DFT results

HSE predicts that substitutional N on the O site plus added H near the a-SiO2/a-InGaZnO4 heterointerface (interface model 2) (6.4 Å into the amorphous InGaZnO4 from interface 1) (remark: one site in one model; includes a wider rearrangement of the stack; an unsure charge correction; its depth differs with its charge; not checked against measurements) has a H binding energy at fixed charge state q = +5 (free-atom reference, positive = bound) of 4.36 eV, a binding energy with respect to atomic H (positive = exothermic binding) at E_F = E_V of amorphous InGaZnO4 of 5.20 eV and a binding energy of H relative to a free H atom (positive if bound), Fermi level at midgap of amorphous InGaZnO4 of 3.96 eV.
rev-vdW-DF2 gives an ordered monolayer of the phosphonic acid C18H39O3P (R-PO(OH)2 → RPO3* + H2, R = octadecyl) on clean Rh(111) (3.22 molecules per nm², 1 per cell) (remark: this kind of calculation missed its lab check; such tilts were far too large) a cant angle of the chains from the surface normal of 57 degrees.
HSE06-D3(BJ)//r2SCAN+rVV10 gives the etch step (*Ge)(*GeH)Ge(OH)2 + H2O(g) → (*GeH)Ge(OH)3 + *GeH (H2O breaking the Ge-Ge back bond; once the site has reacted with 1 H2O) on H-terminated Ge(110) (one H per surface Ge atom) (1.36 nm² cell) (remark: r2SCAN+rVV10 missed its lab check on barriers) an activation barrier relative to the adsorbed reactants of 1.16 eV, a relative TS energy (separated reactants = 0) of 0.70 eV and an E_a,rev of 0.97 eV.
r²SCAN gives an In atom (bonded to 5 O; to 6 O without the defect; 3.60 Å from the defect) at interstitial H (charge -1; as H on metal; nearest metals Ga at 1.7 Å, In at 1.9 Å, Ga at 3.1 Å, Ga at 3.2 Å and In at 3.2 Å) in amorphous indium gallium oxide with an atomic In:Ga ratio of 1:2 (remark: not checked against measurements; a learned potential made the glass; usually not the lowest form at this charge; includes a lasting rearrangement of the glass; without the cell's charged background, about 0.2 eV higher per unit of positive charge; with the core hole its sign may differ) an initial-state ΔBE(In 1s) vs. the In mean in the defect-free film of 0.26 eV and an In 1s binding energy shift in the initial-state approximation, relative to the same atom without the defect of -0.01 eV.
HSE06 on r2SCAN geometries gives an In atom (with a share of the trapped electrons; neighbours O at 2.09, 2.14, 2.15 and 2.23 Å; nearest metal Zn at 2.81 Å; 1.99 Å from the defect) at an O vacancy with one H 2.1 Å away (charge -1; as H on metal; the missing O was bonded to 2 In and 2 Zn; the metals nearest to the vacant site are Zn at 1.7 Å, In at 2.0 Å, Zn at 2.3 Å, In at 2.6 Å and Zn at 2.6 Å) in amorphous In-Zn oxide (In:Zn = 1:3) (remark: such values missed their lab check, which had only other elements; a learned potential made the glass; it may ionize in a larger cell; metals trap two of the electrons, and in HSE06 such forms are almost never as stable as charge +1) a ¹¹⁵In C_Q of 185 MHz and a quadrupole asymmetry parameter η of 0.34.
DD-r2SCAN predicts that yttrium substituting for gallium in GaAs (in its lowest form at each charge) has a principal value of the isotropic elastic dipole tensor, P, for q = 0 (positive = expansive) of 9.9 eV.
HSE06 ΔSCF on r2SCAN+rVV10 geometries gives an O atom (bonded to C and In; accepting 2 H bonds from O) of intact adsorbed InMe2(OiPr) on α-cristobalite SiO2(101) surface with 4.9 single silanol groups per nm² (coverage 0.61 per nm²) (remark: not checked against measurements; at best metastable, as a reacted form is lower) a core-level O 1s binding-energy shift (relative to O bonded to C and In in gaseous InMe2(OiPr)) of 0.83 eV.
r²SCAN predicts that a Zn atom (neighbours O at 2.02, 2.05, 2.06 and 2.06 Å; H at 1.74 Å; nearest metal In at 2.99 Å; 1.74 Å from the defect) at interstitial H (charge -1; as H on metal; nearest metals Zn at 1.7 Å, In at 1.8 Å, In at 2.8 Å, In at 2.8 Å and Ga at 3.4 Å) in amorphous In-Ga-Zn-O (In:Ga:Zn = 3:1:2) (remark: not checked against measurements; a learned potential made the glass; usually not the lowest form at this charge; without the cell's charged background, about 0.2 eV higher per unit of positive charge; with the core hole its sign may differ) has an initial-state ΔBE(Zn 1s) vs. the Zn mean in the defect-free film of 0.26 eV and a Zn 1s binding energy shift in the initial-state approximation, relative to the same atom without the defect of 0.00 eV.
HSE predicts that the oxygen interstitial (O_i) in the vicinity of the SiO2–4H-SiC(1-100) interface (0.0 Å into the 4H-SiC from interface 2, bonded to 1 C + 1 Si at charge +1, bonded to 2 Si at charge -2) (remark: one site in one model; the defect moves or rebonds away from this site) has a net spin moment, q = -2 of 0.00 μ_B, a closest-neighbor bond length of the O atom, to Si, charge state -2 of 1.601 Å and a Q(O) from IAO analysis, charge state -2 of -0.91 e.
PBE0-D3(BJ)//ωB97X-D3(BJ) gives the gas-phase Cp protonolysis CpRh(CH2=CHCH=CH2) + CH3CH2OH → Rh(CH2CHCHCH2)(CH3CH2O) + CpH (remark: the same calculation in ωB97M-V missed its lab check on transition metals' reaction enthalpies) an enthalpy of reaction at 298 K of 172.4 kJ mol⁻¹.
harmonic transition-state theory on optB88-vdW//rev-vdW-DF2 predicts that the conversion of Ir(acac)(CO)2* to co-adsorbed Ir(CO)2* and acac* on Ir(111) covered beforehand with 5.6 CO per nm² (1.61 nm² cell, acac: acetylacetonate) (remark: the same calculation in rev-vdW-DF2 missed its lab check on clean surfaces' barriers; DFT didn't follow the whole path; may be too fast, as any rise to the separated fragments isn't counted) has a base-10 logarithm of the forward reaction rate constant in s⁻¹ at 200 °C of 2.6, a base-10 logarithm of the forward reaction rate constant in s⁻¹ at 300 °C of 4.4, a base-10 logarithm of the forward reaction rate constant in s⁻¹ at 400 °C of 5.7 and a common logarithm of the reaction probability per surface collision from the gas phase at 300 °C, layer blocking not included of 0.0.
r²SCAN predicts that Mo diffusion in bulk bcc W (remark: this method missed its lab check) has an energy of Mo in the substitutional position above its ground-state configuration there of 0.00 eV and an energy of the Mo_W–V_W pair relative to the most stable Mo state there of 3.53 eV.
TASK on r2SCAN geometries predicts that anatase TiO2 (I41/amd) with Ce at 6.25% of the Ti positions and a dopant density of 1.8 × 10²¹ /cm³ (periodic array of neutral dopants, at the undoped r2SCAN lattice, no spin-orbit coupling) (remark: not checked against measurements) has a ΔE_V on doping (host-core aligned) of -0.018 eV, a remaining spectral weight at the top of the valence band of 91 %, a Ce contribution to the valence band maximum of 3.1 %, a doping-induced conduction band edge shift (aligned at the host cores) of 0.044 eV, a spectral weight P_Km(k) of the conduction band edge state of 84 % and a Ce character of the CBM of 0.2 %.
rev-vdW-DF2 predicts that a PtS2 monolayer on a polar CuBiP2S6 monolayer (√3×√3 on 1×1 cells, rotated by 30°, the polar layer strained to fit, the polar layer's dipole towards PtS2, which lies on its side with the Cu) (remark: not checked against measurements) has an energy of the valence band top measured from the vacuum level above of -6.097 eV and a conduction-band minimum (CBM) measured from the upper-surface vacuum level of -4.795 eV.
harmonic transition-state theory on r2SCAN+rVV10//rev-vdW-DF2 gives SiH2Cl2(ads) → SiH2Cl(ads) + Cl(ads) on TaSi2(10-12) (Si termination, Br precoverage 7.9 nm⁻²) (1.53 nm² cell) (remark: the same calculation in rev-vdW-DF2 missed its lab check on clean surfaces' barriers; the layer has a lower arrangement that the search missed; the surface itself rearranges; the layer rearranges into a higher form than its reference, and a lower one may exist; may include a further rebuilding of the surface; only an estimate, as no saddle converged) a common logarithm of the reaction probability per surface collision from the gas phase at 300 °C, layer blocking not included of -24.3.
r²SCAN gives BAs in F-43m (in biaxial tension in (100), equal strains in the plane, free along its normal) an ε_⊥ at biaxial strain ε_∥ = 24% of -16.6 %, an ε_⊥ at biaxial strain ε_∥ = 26% of -19.2 % and an ε_⊥ at biaxial strain ε_∥ = 28% of -23.4 %.
optB88-vdW//rev-vdW-DF2 predicts that the surface reaction CH3CH2OH_ads → CH3CH2O_ads + H_ads on Mo(110) with 2.9 × 10¹⁴ cm⁻² of preadsorbed (CH3)3CN (1.75 nm² cell) (remark: the same calculation in rev-vdW-DF2 missed its lab check on clean surfaces' barriers) has a forward activation barrier from the adsorbed reactant of 0.39 eV and a transition-state energy relative to the separately adsorbed products of 1.91 eV.
r²SCAN gives AlAs in F-43m (in hydrostatic tension) a frequency of the softest non-translational phonon mode in a small supercell under 12% mean linear strain (negative values denote imaginary modes) of 2.84 THz.
RPBE//rev-vdW-DF2 gives the reaction Ru(acac)2(CO)2* → Ru(acac)2(CO)* + CO* on Ru(10-15) precovered with 1.2 acac per nm² (1.69 nm² cell, acac: acetylacetonate) (remark: the reactant is unbound in this method, so this means little) a forward activation barrier from the adsorbed reactant of 0.00 eV.
PW6B95-D3(BJ)//ωB97X-D3(BJ) predicts that the gas-phase protolysis Si(CH3)(N(CH3)2)(OCH3)2 + CH3OH → Si(N(CH3)2)(OCH3)3 + CH4 has an enthalpy of reaction at 298 K of -118.2 kJ mol⁻¹.
PBEsol at r2SCAN's lattice predicts that a pair made of the carbon self-interstitial and a substitutional silicon atom in cubic diamond (C) (charge +1, C1 but nearly Cs symmetry, local vibrational mode: the 2nd highest of 3) has a harmonic wavenumber of 1619 cm^-1.
DD-RSH-CAM gives bismuth substituting for antimony in Al8SbAs7 in F-43m (an ordered alloy) (remark: a further charge may be stable) an only stable charge state q of 0.00 e.
r²SCAN gives AlSb (F-43m) with 6.25% of the Sb atoms replaced by C (1.1×10²¹ cm⁻³) (periodic array of neutral dopants, at the undoped r2SCAN+rVV10 lattice, no spin-orbit coupling) (remark: the same calculation in HSE06 missed its lab check) a calculated hole-induced band gap change in the pristine host (jellium model, equal carrier density) of 0.034 eV, an optical mass of the pristine host at the same hole density with compensating jellium of 0.446 m_e and an unscreened plasma energy of the undoped host at the same hole concentration with a jellium background of 1.82 eV.
LAK with a full core hole on r2SCAN geometries gives an O atom (neighbours Zn at 2.01 Å (which has 5 O), Zn at 2.07 Å (4 O), In at 2.11 Å (5 O), Zn at 2.13 Å (5 O)) in amorphous In-Ga-Zn-O (In:Ga:Zn = 3:1:1) (defect-free, quenched sample 8, 1 eV broadening, energy scale calibrated to ZnO's measured peak) (remark: such values missed their lab check; a learned potential made the glass) an O K-edge absorption onset at a cross section of 0.25 Mb of 531.60 eV, an E_centroid (O K-edge XAS, 528–548 eV) of 538.52 eV, an O K-edge XAS peak position (1st of 3 peaks) of 533.8 eV, a position of the 2nd of 3 oxygen K-edge absorption peaks of 544.3 eV and an O K-edge photoabsorption peak location (no. 3 of 3) of 546.3 eV.